Q: What does LAK on r²SCAN geometries give for a Ga atom (bonded to 4 O; 3.80 Å from the defect) at an O vacancy holding one H (charge -1; as H on metal; the missing O was bonded to 3 In; nearest metals In at 1.5 Å, In at 2.2 Å, Ga at 2.5 Å, In at 2.7 Å and In at 3.5 Å) in amorphous 3:1:2 indium-gallium-zinc oxide (remark: such values missed their lab check; a learned potential made the glass; it may ionize in a larger cell; metals trap two of the electrons, and in HSE06 such forms are almost never as stable as charge +1; includes a lasting rearrangement of the glass; the sign means little, as η is near 1)?
A: The ⁷¹Ga quadrupole coupling constant (C_Q) is 17.9 MHz.

Task: estimate the PBE0-D3(BJ)//ωB97X-D3(BJ) result for the gas-phase ion-pair formation e⁻ + InMe2(StBu) → InMe(StBu)⁺ + CH3⁻ + e⁻ (remark: not checked against measurements).
Answer: thermodynamic threshold energy at 0 K 8.68 eV

Task: estimate the rev-vdW-DF2//r²SCAN+rVV10 result for the reaction Sn(SCH3)2* + F* + CH3SH(g) → Sn(SCH3)3* + HF(g) at a top Sn atom (originally bonded to 6 F) on SnF<sub>4</sub>(001) (1.65 nm² slab cell) (remark: not checked against measurements; a state may be metastable).
Answer: reaction energy of ligand uptake -0.06 eV

Task: estimate the DFT-PBEsol result for perovskite SrTiO3 with 4 Ca for Sr in 8 formula units (one quasi-random cell, (001) film clamped to the lattice of SrRuO3, space group Pm, pseudocubic axes a ≤ b) (remark: not checked against measurements; the perovskite cell's tilts and polarity may come from its cation order; for one orientation of the dopants).
Answer: mean interoctahedral B–X–B bond angle 160.2 °

Task: estimate the r²SCAN-D4//ωB97X-D3(BJ) result for the gas-phase dissociative ionization e⁻ + SnH3(NCO) → SnH3 + NCO⁺ + 2 e⁻ (remark: not checked against measurements).
Answer: thermodynamic threshold energy at 0 K 15.46 eV

Q: What does r²SCAN+rVV10 give for the etch step (*O)2SiF2 + HF(g) → (*O)SiF3 + *OH (HF breaking the Si-O back bond, with a neighbouring group of the surface as the proton's relay; once the site has reacted with 1 HF) on amorphous SiO2 with 4.1 OH per nm² (at a site where one Si atom starts bonded to F at 1.57, F at 1.58, O at 1.59, O at 1.61 Å, 1.45 nm² cell) (remark: one patch of a glass that a learned potential made; one site of one small amorphous model; the surface is metastable, as it has a lower form)?
A: The lower limit of the imaginary vibrational frequency at the transition state is 1077 cm⁻¹.

Q: What does DFT (r2SCAN) give for Cl_Si at the Σ11 (113)[1-10] symmetric tilt grain boundary in CaF2-type CoSi<sub>2</sub> (substitutional at a Si site 1.1 Å from the GB plane, one solute per 0.94 nm²) (remark: not checked against measurements; may not be fully relaxed)?
A: The segregation energy relative to a substitutional site in bulk CoSi<sub>2</sub> (negative = favorable segregation) is -1.08 eV.

Q: What does LDA on r²SCAN+rVV10 geometries give for an m-HfO<sub>2</sub> (011) slab in vacuum (P21/c, 8 cation layers) (replacement of 3 O by 2 N at an areal density of 1 per 37 Å² on each face) (remark: not checked against measurements)?
A: The surface energy (mean of both faces, relative to the crystal and free NH3 and H2O at 0 K) is 4.0 J/m², the formation energy relative to bulk monoclinic P21/c and gas-phase NH<sub>3</sub> and H<sub>2</sub>O at 0 K is 1163.5 meV per cation, the ΔE<sub>rxn</sub> for the bare film reacting with NH<sub>3</sub> to release H<sub>2</sub>O, per 3 O exchanged for 2 N (negative = exothermic) is 5.046 eV and the absolute difference in E<sub>vac</sub> between the top and bottom surfaces is 0.00 eV.

Q: What does optB88-vdW//rev-vdW-DF2 give for NbZn16 [Cmcm] (remark: not checked against measurements)?
A: The harmonic formation enthalpy at 298 K is -0.032 eV/atom.

Q: What does DD-PBE0 on HSE06 geometries give for the V<sub>O</sub>-Cl<sub>O</sub> complex in m-ZrO<sub>2</sub> (charge -2, spin 1/2, on the O site with 4 Zr at a mean 2.21 Å and the O site with 3 Zr at a mean 2.09 Å, about C1 symmetry, nucleus: Zr with 7 O at 2.05 to 2.40 Å, 5.65 Å from the atom with the most spin) (remark: hardly checked against measurements for such a metal; the orbital term is left out, and may be large; the isotropic part lacks core polarization)?
A: The axial hyperfine parameter b of ⁹¹Zr (defined by A∥ = a + 2b) is 0.64 MHz.

Q: What does DD-PBE0 + transition-state theory with r²SCAN prefactors give for oxygen vacancy in amorphous In–Zn–O (In:Zn = 1:2) (mean over samples) (remark: a learned potential made the glass; not checked against measurements)?
A: The log10 D (cm²/s) at 100 °C, q = +2 is -17.5, the log10 D (cm²/s) at 200 °C, q = +2 is -14.1, the log10 D (cm²/s) at 300 °C, q = +2 is -11.9 and the log10 D (cm²/s) at 400 °C, q = +2 is -10.3.

Task: estimate the CCSD(T)//ωB97X-D3(BJ) result for the gas-phase dissociative electron attachment e⁻ + TaMeCl3 → TaMeCl2 + Cl⁻ (remark: not checked against measurements; a ground state's spin is unsure).
Answer: thermodynamic threshold energy at 0 K 1.06 eV

Q: What does transition-state theory on ωB97M-V give for the gas-phase reaction Ga(acac) + H2O → Ga(OH) + Hacac (acac: acetylacetonato) (remark: not checked against measurements; the saddle lies below the separated products; the barrier from the reactants' complex may be much higher)?
A: The log10(k′/s⁻¹), with k′ the pseudo-first-order rate constant at 100 Pa co-reactant and 200 °C is 0.9, the log10(k′/s⁻¹), with k′ the pseudo-first-order rate constant at 100 Pa co-reactant and 300 °C is 1.2 and the log10(k′/s⁻¹), with k′ the pseudo-first-order rate constant at 100 Pa co-reactant and 400 °C is 1.4.

Task: estimate the r²SCAN ΔSCF on r²SCAN+rVV10 geometries result for a C atom (bonded to H and 2 N) of intact adsorbed 1,2,4-triazole on clean W(110) surface (at a coverage of 0.88/nm²) (remark: its lab check passed, but had no case like this).
Answer: Fermi-referenced C 1s XPS binding energy calibrated to a single measured peak 285.78 eV

Q: What does ωB97M-V//ωB97X-D3(BJ) give for the gas-phase dissociative ionization e⁻ + W(NtBu)(NMe2) → W(NtBu) + NMe2⁺ + 2 e⁻ (remark: not checked against measurements; a ground state's spin is unsure; the ion is taken intact, though it has a lower isomer)?
A: The thermodynamic threshold energy at 0 K is 12.17 eV.

Task: estimate the ωB97M-V//ωB97X-D3(BJ) result for gaseous SiHBr3 (name: tribromosilane).
Answer: Br 4p contribution to the orbital from which the electron is removed in vertical ionisation 100 % and r<sub>rms</sub> of the orbital vacated on vertical ionisation 2.4 Å

Task: estimate the r²SCAN+rVV10 result for an O atom (bonded to Mo, and to Zn of the surface) of intact adsorbed MoO2Cl2 on hydroxylated wurtzite ZnO(0001), with 5.6 bridging OH per nm² (coverage 0.92 per nm²) (remark: the slab has an unscreened polarization field; partly dissociated, with a bond stretched by over 18%; a bond of the surface opens).
Answer: bonded O–Mo distance 1.76 Å, oxygen–zinc bond distance to the surface 2.07 Å and z coordinate relative to the highest non-hydrogen atom of the slab without adsorbate 0.8 Å

Task: estimate the hybrid DFT (HSE06) result for Co_W in free-standing monolayer 2H-WS<sub>2</sub>.
Answer: favoured charge state q for E<sub>F</sub> in the middle of the gap 0.00 e, maximum stable charge state 1 e and lower limit of the stable charge-state range -1 e

Q: What does PBEsol on r²SCAN+rVV10 geometries give for rutile TiO2 ((111) film strained 50% of the way to the lattice of IrO2, space group C2/m, the ideal rutile cell's axes a ≤ b) (remark: this method missed its lab check; its symmetry isn't settled)?
A: The electronic dielectric constant along a is 7.33, the ion-clamped dielectric constant along b is 7.33 and the optical permittivity ε<sub>∞</sub> along c is 8.72.

Q: What does PBEsol on r²SCAN geometries give for the model's 10 C atoms bonded to five Ta and one Hf in the electrode in a stack of monoclinic-phase HfO<sub>2</sub>(001) capacitor with TaC(001) electrodes (remark: atoms' shifts narrowly missed their lab check; one small model of the interface)?
A: The mean initial-state C 1s binding energy shift relative to the electrode-interior average is -0.08 eV, the minimum initial-state C 1s core-level shift relative to the mean line inside the electrode is -0.21 eV and the maximum C 1s initial-state CLS with respect to the average line position in the electrode interior is 0.20 eV.

Q: What does scalar-relativistic PBE0 give for a single gas-phase pair of neutral Zn and Au atoms (zero of energy at infinitely separated atoms, lowest electronic state obtained) (remark: not checked against measurements)?
A: The energy relative to the separated atoms at R = 0.8 Å is 484.7 eV, the energy relative to the separated atoms at R = 0.9 Å is 297.0 eV, the energy relative to the separated atoms at R = 1 Å is 186.8 eV, the energy relative to the separated atoms at R = 1.1 Å is 119.3 eV, the energy relative to the separated atoms at R = 1.2 Å is 75.98 eV and the energy relative to the separated atoms at R = 1.3 Å is 48.06 eV.

Q: What does DFT-PBEsol give for polar orthorhombic (Pca21) Hf0.5Zr0.5O2 with La on 6.25% of the cation sites and compensating vacancies on 1.56% of the O sites ((111) film at +3% biaxial strain, one quasi-random Hf15Zr15La2O63 cell, single domain, axis 1 the long one and 3 along the polarization as counted from fluorite) (remark: not checked against measurements)?
A: The piezoelectric constant e<sub>33</sub> is -2.67 C/m², the piezoelectric constant e<sub>31</sub> is -4.59 C/m², the piezoelectric constant e<sub>32</sub> is -3.75 C/m², the piezoelectric constant e<sub>15</sub> is -0.53 C/m² and the piezoelectric constant e<sub>24</sub> is 0.79 C/m².

Task: estimate the r²SCAN+rVV10 result for rutile TiO2 with 1 Al for Ti and 1 Cl for O in 16 formula units (lowest arrangement found, stress-free, space group Cm) (remark: not checked against measurements; the rutile cell can't hold a distortion that may lower it).
Answer: effective coordination number of Al 5.9, maximum Al displacement from the ideal position 0.07 Å, maximum O displacement from the ideal position 0.18 Å and maximum Cl displacement from the ideal position 0.08 Å

Task: estimate the ωB97M-V/SMD//B3LYP-D4 result for Sn-O bond breaking (Sn-oxo resist model cluster: Sn(CH<sub>3</sub>)(OH)<sub>2</sub>-OSn(OH)<sub>2</sub>CH<sub>3</sub>, reagent: NH<sub>3</sub>, solvent: water) (3 added explicit waters, c(etchant) = 1 mol/L, via initial addition of the new group to the metal) (remark: this method missed its lab check; the metal has fewer neighbors than in many solids, so may react far more easily than its film; the metal may hold too few waters; ωB97M-V's barriers on metals are below measured ones; forms with a further bridge, which can be much lower, were left out).
Answer: gas-phase ΔE<sub>el</sub> part of the activation Gibbs energy at 25 °C 75.8 kJ/mol, implicit solvation term in ΔG‡ (25 °C) -35.6 kJ/mol, vibrational zero-point term in the activation Gibbs energy at T = 25 °C -15.0 kJ/mol, thermal enthalpy contribution to the Gibbs free energy of activation at 25 °C -0.5 kJ/mol and −TΔ‡S (25 °C) 0.1 kJ/mol

Q: What does PBEsol ΔSCF on r²SCAN geometries give for F on O's site next to F on O's site in HfZrO4 [Pc] (polar orthorhombic phase, Hf and Zr in alternate (001) planes, charge -2, on the O site with 2 Zr at 2.04 to 2.16 Å and 1 Hf at 2.13 Å and the O site with 2 Zr at 2.03 to 2.16 Å and 1 Hf at 2.13 Å, atom: Zr with 6 O at 2.20 to 2.88 Å and 2 F at 2.20 to 2.31 Å, 2.2 Å from the defect) (remark: such values missed their lab check, which had only other elements)?
A: The Zr 3d core-level shift relative to the perfect crystal is -2.27 eV.

Q: What does r²SCAN+rVV10 give for Re lattice-matched in-plane to an Al(100) substrate (1 ML film)?
A: The surface work function is 5.30 eV, the shortest interfacial bond length to substrate Al is 2.66 Å, the size of the outermost atomic layer's Hirshfeld spin moment, per atom is 0.24 μB and the top-layer ε<sub>d</sub> relative to E<sub>F</sub> is -0.78 eV.

Q: What does rev-vdW-DF2 give for Al(CH<sub>3</sub>)<sub>3</sub>Cl* dissociation into Al(CH<sub>3</sub>)<sub>2</sub>Cl* and CH<sub>3</sub>* on Cu(111) (remark: this method missed its lab check)?
A: The activation barrier relative to the adsorbed reactant is 0.30 eV.

Task: estimate the r²SCAN ΔSCF on r²SCAN+rVV10 geometries result for a Cl atom (no bond to the surface; accepting 4 H bonds from O) of reacted SiMe2Cl2 (split into C2H6ClSi (on O) and Cl (with no bond to the surface)) on non-crystalline Al<sub>2</sub>O<sub>3</sub> carrying 7.2 OH per nm² of surface (at a coverage of 0.90/nm²) (remark: its lab check passed, but had no case like this; one small patch, and a learned potential made the glass; the surface is metastable, as it has a lower form; other products may be lower).
Answer: chlorine 2p3/2 ionisation energy referred to the adsorbate-free surface's vacuum level after calibration against a single measured line 203.04 eV

Q: What does r²SCAN+rVV10//rev-vdW-DF2 give for the surface reaction between Al(CH<sub>3</sub>)<sub>3</sub>* and MoO<sub>2</sub>F<sub>2</sub>* giving Al(CH<sub>3</sub>)<sub>3</sub>F* and MoO<sub>2</sub>F* on molybdenum (110) (remark: this method puts whole depositions too far uphill)?
A: The reaction energy at infinite separation of the adsorbed species is -0.13 eV.

Task: estimate the rev-vdW-DF2 result for the reaction Ti(N(CH3)2)3(Cp)* + H* → Ti(N(CH3)2)2(Cp)* + HN(CH3)2* on Si-terminated C49-TiSi2(021) (axes a < c < b) (remark: this method missed its lab check; the saddle is only one stage's, and another may be higher; DFT didn't follow the whole path).
Answer: activation energy E<sub>a</sub> (reference: reactants adsorbed separately) 1.27 eV

Task: estimate the PBEsol ΔSCF on HSE06 geometries result for an added F atom (bonded to 1 Zn at 2.00 Å, 1 Ga at 2.13 Å and 1 Hf at 2.30 Å; 0.8 Å into the amorphous InGaZnO4 from the interface) at an O vacancy with added F (charge +1; 0.8 Å into the amorphous InGaZnO4 from the interface) in a stack of amorphous HfO<sub>2</sub> film on amorphous InGaZnO<sub>4</sub> (remark: atoms' shifts narrowly missed their lab check; one small model of the interface; includes a wider rearrangement of the stack; atoms move off their sites).
Answer: F 1s photoelectron binding energy E<sub>b</sub> (from the a-InGaZnO<sub>4</sub> valence-band top, scale anchored to one experimental line) 683.40 eV

Q: What does HSE06-D3(BJ)//r²SCAN+rVV10 give for the reaction [C4H9S]* + Ti(NMe2)4 → NMe2* + [C4H9S]Ti(NMe2)3 (Ti(NMe2)4 = tetrakis(dimethylamido)titanium) at a full inhibitor layer of butanethiol (bound by BuSH + OH* → C4H9S* + H2O; 2.7 per nm²) on non-crystalline TiO<sub>2</sub> with 4.1 surface OH groups per square nanometer (in-plane cell area 1.46 nm²) (remark: not checked against measurements; in the adsorbed product the ligand only bridges to the surface; one patch of a glass that a learned potential made)?
A: The reaction energy with the products still adsorbed, referenced to the separated reactants is -1.53 eV.